DFT results

α-quartz SiO2 (space group P3221), C on Si's site next to interstitial H, net spin 0 μB at charge +1 and 1 μB at charge 0, in a metastable form at charge 0 / DFT (r2SCAN) (remark: one charge is never the lowest (negative U); such values missed their lab check) / relaxation energy (charge +1, from the geometry of charge 0): 2.67 eV / relaxation energy (charge 0, from the geometry of charge +1): 1.94 eV
amorphous In-Ga-Zn oxide (In:Ga:Zn = 5:1:6), O atom (bonded to 4 In; to 3 In without the defect; 3.01 Å from the defect) at interstitial H (charge -1; as H on metal; nearest metals In at 1.8 Å, In at 1.9 Å, In at 2.8 Å, Ga at 3.1 Å and In at 3.5 Å) / LAK on r2SCAN geometries (remark: such values missed their lab check; a learned potential made the glass; usually not the lowest form at this charge; includes a lasting rearrangement of the glass) / quadrupole coupling C_Q of ¹⁷O: -2.80 MHz
hydroxylated α-Al2O3(0001) slab with 15.3 bridging OH per nm² of surface, ordered monolayer of the aminosilane C15H36N2Si (O-H* + R-SiMe2(NMe2) → O-SiMe2R* + HNMe2, R = 11-aminoundecyl), 2.56 molecules per nm², 2 per cell / r2SCAN+rVV10 on rev-vdW-DF2 geometries (remark: not checked against measurements) / reaction energy per molecule (from the uncoated surface and the gas, negative if favourable): -1.05 eV
unpassivated tetragonal W2N(001) slab with the β-Mo2N structure, ordered monolayer of the carboxylic acid C9H18O2 (R-COOH → RCOO* + ½ H2, R = octyl), 3.64 molecules per nm², 2 per cell / r2SCAN+rVV10 on rev-vdW-DF2 geometries (remark: this kind of calculation missed its lab check; such changes were mostly too negative) / change in work function on coating: -1.37 eV
clean Ru(0001) surface, band of the skeletal bend at C bonded to O, two Ru and W (mixed with the skeletal bend at C bonded to O and W; skeletal bend at W bonded to five C and four Ru; the highest in wavenumber of 3 such; one mode per cell) at the reacting site after the step W(CO)6 → W(CO)5* + CO*, 1.0 nm² cell / r2SCAN+rVV10 (remark: not checked against measurements; the product may have lower forms) / infrared intensity (per cell, field normal to the surface): 17 km/mol
YF3(010) surface, ligand transfer F* + HCl → Cl* + HF, which hands Cl to a top Y atom (originally bonded to 8 F), 1.66 nm² cell / ωB97M-V//r2SCAN+rVV10 (remark: not checked against measurements) / energy of the most strongly bound state found (relative to the separated reactants): -0.78 eV / reaction energy (from the most strongly bound state found to the separated products): 0.87 eV
Ni2Al3 (space group P-3m1), Co on Al's site, the lowest of the inequivalent sites / PBEsol on r2SCAN geometries (remark: not checked against measurements) / solution energy (against bulk Co and bulk Al): 2.17 eV
transition state for the gas-phase ligand-exchange reaction WOF4 + In(CH3)3 → WO(CH3)F3 + In(CH3)2F, singlet path, step 1 of 2 / ωB97X-D3(BJ) / W-F distance (bond that the reaction breaks): 1.95 Å / W-F Mayer bond order (bond that the reaction breaks): 0.70 / In-C distance (bond that the reaction breaks): 2.28 Å / In-C Mayer bond order (bond that the reaction breaks): 0.65 / W-C distance (bond that the reaction forms): 2.58 Å / W-C Mayer bond order (bond that the reaction forms): 0.40
CoSi (space group P213), P on Si's site near Si on Co's site / LAK + defect scattering theory (remark: not checked against measurements; only the initial slope, as a whole at.% may add far less; another form has nearly the same energy; may not be converged with the cell's size) / residual resistivity in the dilute limit: 5340 μΩ cm per at.%
NbAl3 (space group I4/mmm), substitutional Bi impurity at the Nb site / DFT (r2SCAN) / Bader charge of Bi: -0.71 e / magnetic moment of Bi: 0 μB / relaxation volume: 18.4 Å³ / shortest Bi-Al distance: 2.82 Å
the aqueous cleavage of the Si-Cl bond of Si(SiH3)3-Cl (a cluster model of silicon after a halogen's etch) by acid hydrolysis with H3O⁺, 2 further explicit waters, etchant at 1 mol/L, associative path / LC-ωPBE-D3(BJ)/SMD//B3LYP-D4 (remark: this method missed its lab check; rough, as its top isn't a saddle; probably too high, as the hydronium must stay beside the bond) / Gibbs energy barrier at 25 °C (largest rise from the reactants or any minimum reached first): 83.7 kJ/mol / log10 of the Eyring rate per bond in s⁻¹ (25 °C, 1 mol/L of etchant): -1.9
migration of the F atom from a deeper site toward the Al-terminated (100) surface of NiAl, 1.5 F atoms/nm², from its most stable site 2.15 to 4.3 Å deep to that up to 2.15 Å deep / rev-vdW-DF2 + harmonic transition-state theory (remark: not checked against measurements) / log10 of the rate constant in s⁻¹ (200 °C): 11.7 / log10 of the rate constant in s⁻¹ (300 °C): 11.9 / log10 of the rate constant in s⁻¹ (400 °C): 12.0
InAl7N8 (space group Cm), substitutional vanadium impurity at the Al site, an ordered alloy, on the 4b site with 4 N neighbours at a mean 1.90 Å / hybrid DFT (HSE06) (remark: less sure for a partly filled d or f shell; the host's gap may be too narrow; this method missed its lab check) / transition level above valence band (+2/+1): 1.17 eV / transition level below conduction band (+2/+1): 3.37 eV / transition level above valence band (+1/0): 2.17 eV / transition level below conduction band (+1/0): 2.37 eV / transition level above valence band (0/-1): 4.28 eV / transition level below conduction band (0/-1): 0.26 eV
Hf-alloyed RP Sr4Ti3O10 (2 Ti → Hf per 2 f.u.), lowest arrangement found, stress-free, space group P21/c, the ideal Ruddlesden-Popper cell's axes a ≤ b / PBEsol on r2SCAN+rVV10 geometries (remark: not checked against measurements; the Ruddlesden-Popper cell can't hold tilts that may lower it; its symmetry isn't settled) / mean Born effective charge of Sr along a: 2.43 e / mean Born effective charge of Sr along b: 2.43 e / mean Born effective charge of Sr along c: 2.69 e / mean Born effective charge of Ti along a: 6.96 e / mean Born effective charge of Ti along b: 6.96 e / mean Born effective charge of Ti along c: 5.73 e
GaN, substitutional Zn impurity at the Ga site adjacent to a substitutional B impurity at the Ga site, charge 0, spin 1/2, about C1 symmetry, nucleus: Ga with 4 N at 1.89 to 1.95 Å, 1.94 Å from the atom with the most spin / hybrid DFT (HSE06) (remark: the isotropic part lacks core polarization) / isotropic ⁶⁹Ga hyperfine coupling a: -95.7 MHz / axial ⁶⁹Ga hyperfine coupling b (A∥ = a + 2b): 0.70 MHz
Mg_n (n = 5) on bare rutile-phase TiO2(110), unreacted with the surface / DFT (PBEsol) (remark: the same calculation in r2SCAN+rVV10 missed its lab check; a larger cell may hold a lower, longer shape; depends on the slab's thickness) / energy of the heaped or upright form less the flat-lying form: -0.16 eV
ZrB2 (space group P6/mmm), vacancy-mediated migration of Y, on Zr's site, paired with a vacancy of Zr / DFT (r2SCAN) (remark: this method missed its lab check; may not be converged with the cell's size) / activation energy of diffusion at a fixed vacancy concentration: 6.13 eV
GaAs, substitutional P impurity at the Ga site / DD-RSH-CAM (remark: unreliable, as a larger cell changes the relaxation energy greatly) / relaxation energy (electron capture at charge +2): 0.22 eV
the reaction Si2H6* + Br* → SiH3SiH2* + HBr* on Si-terminated HfSi(210) (axes b < c < a) / rev-vdW-DF2 (remark: not checked against measurements; an adsorbate has partly split) / reaction energy (each species adsorbed separately): 1.24 eV
bare MgO(100), C atom (bonded to O and 2 C, and to O of the surface) of intact adsorbed hexafluoroacetylacetone (enol), coverage 0.71 per nm² / r2SCAN ΔSCF on r2SCAN+rVV10 geometries (remark: not checked against measurements; at best metastable, as a reacted form is lower; a bond of the surface opens) / core-level C 1s binding-energy shift (relative to C bonded to O and 2 C in gaseous Hhfac, 1.23, 1.43 and 1.54 Å from its heavy neighbours): -1.37 eV / initial-state part of the C 1s shift (relative to C bonded to O and 2 C in gaseous Hhfac, 1.23, 1.43 and 1.54 Å from its heavy neighbours): -0.43 eV / final-state (screening) part of the C 1s shift (relative to C bonded to O and 2 C in gaseous Hhfac, 1.23, 1.43 and 1.54 Å from its heavy neighbours): -0.94 eV
AlN, substitutional Hf impurity at the Al site, charge 0, spin 1/2, about Cs symmetry, nucleus: Al with 4 N at 1.87 to 1.90 Å, 5.27 Å from the atom with the most spin / DD-PBE0 on HSE06 geometries / quadrupole coupling eQVzz/h of ²⁷Al: 2.19 MHz / net spin on the atom (in its Voronoi cell): 0.007 electrons
cleavage of the Zr-N bond by aqueous F⁻ in the ZrF3-NHZr(OH)3 cluster model of an oxidized Zr nitride surface, 3 further explicit waters, etchant at 1 mol/L, a path on which the metal first binds the new group / ωB97M-V/SMD//B3LYP-D4 (remark: this method missed its lab check; the metal has fewer neighbors than in many solids, so may react far more easily than its film; the metal may hold too few waters; ωB97M-V's barriers on metals are below measured ones; forms with a further bridge, which can be much lower, were left out) / log10 of the Eyring rate per bond in s⁻¹ (25 °C, 1 mol/L of etchant): -0.6
non-crystalline In–Ga–Zn oxide with [In]:[Ga]:[Zn] = 10:1:1, O atom (neighbours Ga at 1.81 Å (which has 4 O), Zn at 1.88 Å (4 O), In at 2.15 Å (5 O); 3.6 Å from the defect) at an O vacancy (charge 0; the missing O was bonded to 2 In and 1 Ga; nearest metals In at 1.7 Å, Ga at 1.8 Å, In at 2.6 Å, Zn at 3.7 Å and Ga at 3.8 Å), 1 eV broadening, energy scale calibrated to ZnO's measured peak / LAK with a full core hole on r2SCAN geometries (remark: not checked against measurements; a learned potential made the glass) / peak cross-section of the O K-edge absorption (1st of 2 peaks): 1.13 Mb / peak cross-section of the O K-edge absorption (2nd of 2 peaks): 0.70 Mb
hydroxylated (0001) surface of hexagonal La2O3 with 10.0 OH groups per nm², N atom (in C6H17HfN2O; bonded to 2 C and Hf; accepting an H bond from O; one of 2 alike) of the adsorbed product of the step O-Hf(NEtMe)3* + H2O → O-Hf(NEtMe)2(OH)* + HNEtMe (earlier: Hf(NEtMe)4 binds at O-H and loses NEtMe as HNEtMe), coverage 0.83 per nm² / r2SCAN+rVV10 (remark: one of several forms of this termination; the surface is metastable, as it has a lower form; the product may have lower forms) / shortest bond length N-C: 1.44 Å / longest bond length N-C: 1.45 Å / bond length N-Hf: 2.15 Å / hydrogen-bond length from H to its acceptor (accepted from O): 2.13 Å / height above the adsorbate-free surface's top heavy atom: 2.5 Å
P at the coincidence interface of Ru(0001) with Ti(0001), one solute atom per 1.01 nm², matched at 16:13 surface cells, rotated by 13.9°, Ti strained by 2.2% and 2.2% / DFT (r2SCAN) (remark: this method missed its lab check; an idealized interface, with no sites tried inside the Ti; a lower structure may exist; the conductor would break within itself first) / Rice-Wang change in the work of separation per solute atom (negative if embrittling) (solute on the Ti fracture surface): -0.91 eV / change in the work of separation per area (solute on the Ti fracture surface): -0.14 J/m²
adsorbed SiH3 on iPr-amd-precovered (1.3 nm⁻²) Ni/Si-terminated NiSi(111), 1.54 nm² cell, iPr-amd: N,N'-diisopropylacetamidinate / rev-vdW-DF2 / shortest bond from adsorbate Si to surface Si: 2.34 Å / Si-H bond length within the adsorbate: 1.50 Å
XeF2 adsorbed on hydroxylated β-Ga2O3(010), with 5.8 terminal OH and 5.8 bridging OH per nm², coverage 0.73 per nm², intact / RPBE-D3//r2SCAN+rVV10 (remark: not checked against measurements; at best metastable, as a reacted form is lower in r2SCAN+rVV10) / adsorption energy (negative if bound): -0.53 eV
a regular Ge-Ge bond near the interface of GeO2 on Ge(001) (model 2), 0.0 Å into the Ge from interface 1, at a site bonded to 3 Ge + 1 O, Fermi level at the VBM of Ge / DFT (r2SCAN) (remark: one site in one model; not checked against measurements) / formation energy from the neutral site as built (charge 0): 0.00 eV
single P atom on a pristine freestanding 1H-WS2 monolayer / HSE06-D3(BJ) on r2SCAN+rVV10 geometries (remark: r2SCAN+rVV10 missed the one such barrier measured; the atom probably desorbs more easily than it passes; partly strain, at r2SCAN+rVV10's lattice constant) / barrier to pass through the sheet from where it lands: 3.43 eV
reaction TiCpCl3* → Ti(cyclo[CCHCHCHCH])Cl3* + H* on Si-terminated C54-TiSi2(111) precovered with 3.3 (Cp) per nm², 1.82 nm² cell / r2SCAN+rVV10//rev-vdW-DF2 (remark: the same calculation in rev-vdW-DF2 missed its lab check on clean surfaces' barriers; a lower path may have been missed) / activation barrier from the adsorbed reactant: 1.79 eV / energy of the transition state relative to the gas-phase reactant: 1.13 eV
monoclinic HfO2 (space group P21/c), Ta on Hf's site next to Zr on Hf's site, charge 0, spin 1/2, about C1 symmetry, nucleus: Zr with 7 O at 2.04 to 2.28 Å, part of the defect, 3.4 Å from the atom with the most spin / PBEsol on HSE06 geometries (remark: hardly checked against measurements for such a metal; the isotropic part lacks core polarization) / axial ⁹¹Zr hyperfine coupling b (A∥ = a + 2b): 1.77 MHz
the second intermediate in the aqueous cleavage of the Ta-N bond of TaO(OH)2-NHTaO(OH)2 (a cluster model of the oxidised surface of a nitride of Ta) by HO2⁻ (keeping its O-O bond), 3 further explicit waters, etchant at 1 mol/L, a path on which the metal first binds the new group; at this point: with the bond whole and a new group other than water on the metal / ωB97M-V/SMD//B3LYP-D4 / Ta-N Wiberg bond order (bond to the leaving group): 0.46 / intrinsic atomic orbital charge on the central Ta: 1.94 e / intrinsic atomic orbital charge on the leaving N: -0.97 e